rutile titanium dioxide (space group P4₂/mnm), Pd_Ti
functional: DFT-r2SCAN
distance between Pd and its nearest neighbor O in the -4 charge state: 2.06 angstrom
Δr(Pd) from the lattice site, q = -4: 0.01 angstrom

rock-salt magnesium oxide, Pd_Mg
functional: DD-RSH-CAM
distance between Pd and its nearest neighbor O in the +2 charge state: 1.99 angstrom
Δr(Pd) from the lattice site, q = +2: 0.00 angstrom
distance between Pd and its nearest neighbor O in the +1 charge state: 2.03 angstrom
Δr(Pd) from the lattice site, q = +1: 0.00 angstrom
distance between Pd and its nearest neighbor O in the 0 charge state: 2.19 angstrom
Δr(Pd) from the lattice site, q = 0: 0.00 angstrom

alpha-alumina, Pd_Al
functional: DD-RSH-CAM
distance between Pd and its nearest neighbor O in the -2 charge state: 2.06 angstrom
Δr(Pd) from the lattice site, q = -2: 0.28 angstrom
distance between Pd and its nearest neighbor O in the -3 charge state: 2.09 angstrom
Δr(Pd) from the lattice site, q = -3: 0.85 angstrom